{"compound": "low-density a-InGaZnO4 model with ρ = 4.75 g·cm⁻³", "system": "O atom (bonded to 3 In and 1 Zn at 2.09 to 2.23 Å), pristine structure from quench run 2", "method": "LAK on r2SCAN geometries", "remark": "such values missed their lab check; a learned potential made the glass", "oxygen-17 quadrupolar coupling C_Q [MHz]": 2.92}